Q: What does PET-OMat-S (machine-learned potential) give for HfTi3Mn2 in P4/mmm?
A: The C44 is 24.91 GPa, the ν_VRH is 0.366, the longitudinal wave speed cL in a polycrystal is 4.720 km s⁻¹, the S-wave velocity of the polycrystalline material is 2.169 km s⁻¹ and the Debye temperature from elastic constants is 292.6 K.

Q: What does PET-OMat-S (machine-learned potential) give for trigonal Co4Ni3Cu3 in #156?
A: The C44 is 57.44 GPa and the ν_VRH is 0.317.

Q: What does SevenNet-0 (machine-learned potential) give for rhombohedral ScInSe2 in #166?
A: The C44 is 16.68 GPa, the ν_VRH is 0.298, the longitudinal wave speed cL in a polycrystal is 3.510 km s⁻¹, the S-wave velocity of the polycrystalline material is 1.881 km s⁻¹ and the Debye temperature from elastic constants is 210.7 K.

Task: estimate the PET-OMat-S (machine-learned potential) result for tetragonal Ir5CoAl4 in #123.
Answer: C44 135.2 GPa, ν_VRH 0.292, longitudinal wave speed cL in a polycrystal 5.231 km s⁻¹, S-wave velocity of the polycrystalline material 2.833 km s⁻¹ and Debye temperature from elastic constants 394.4 K

Q: What does PET-MAD-S 1.6 (machine-learned potential) give for tetragonal Ca2LaCu in #99?
A: The C44 is 16.14 GPa, the ν_VRH is 0.270, the longitudinal wave speed cL in a polycrystal is 3.572 km s⁻¹, the S-wave velocity of the polycrystalline material is 2.005 km s⁻¹ and the Debye temperature from elastic constants is 209.7 K.

Q: What does MACE-MPA-0 (machine-learned potential) give for SrScPd2Al in I-4m2?
A: The C44 is 25.92 GPa, the ν_VRH is 0.315, the longitudinal wave speed cL in a polycrystal is 4.010 km s⁻¹, the S-wave velocity of the polycrystalline material is 2.084 km s⁻¹ and the Debye temperature from elastic constants is 247.6 K.

Q: What does MACE-MPA-0 (machine-learned potential) give for MnB2TiO6 in R-3?
A: The C44 is 48.61 GPa and the ν_VRH is 0.291.

Task: estimate the MEAM (force field) result for NiCu8 in I4/mmm.
Answer: C44 86.41 GPa, ν_VRH 0.332, longitudinal wave speed cL in a polycrystal 4.974 km s⁻¹, S-wave velocity of the polycrystalline material 2.493 km s⁻¹ and Debye temperature from elastic constants 366.7 K

Task: estimate the SevenNet-l3i5+D3(BJ) (machine-learned potential) result for tetragonal Ba4SrAu2O8 in #139.
Answer: C44 28.17 GPa, highest Gamma-point phonon wavenumber of the calculated cell 507.5 cm^-1 and ν_VRH 0.324

Task: estimate the MACE-MPA-0 (machine-learned potential) result for tetragonal CaNi2Ga2 in #139.
Answer: C44 39.60 GPa, ν_VRH 0.331, longitudinal wave speed cL in a polycrystal 4.378 km s⁻¹, S-wave velocity of the polycrystalline material 2.203 km s⁻¹ and Debye temperature from elastic constants 285.4 K

Task: estimate the PET-OMat-S+D3(BJ) (machine-learned potential) result for tetragonal AgInSiSe4 in #82.
Answer: C44 27.19 GPa and ν_VRH 0.273

Q: What does PET-MAD-S 1.6 (machine-learned potential) give for tetragonal Ra2TeF2 in #139?
A: The C44 is 10.02 GPa, the ν_VRH is 0.303, the longitudinal wave speed cL in a polycrystal is 2.482 km s⁻¹, the S-wave velocity of the polycrystalline material is 1.320 km s⁻¹ and the Debye temperature from elastic constants is 139.7 K.